CaGeMg (No. 129)
functional: PBEsol
formation energy per atom: -0.57 eV per atom

AgCuAu2Sn2 (Cmme)
functional: r²SCAN+SOC
remark: doubtful: it includes the strain energy of another functional's geometry
formation energy per atom: -0.05 eV per atom

MgO2Sc6Zn (No. 225)
functional: MS0
formation energy per atom: -1.36 eV per atom

Ba2Ru7O18 (P-1)
functional: PBEsol
formation energy per atom: -1.41 eV per atom